Calculated properties

L11 AgSbTe2 / r²SCAN / net spin moment: 0.00 μ_B/atom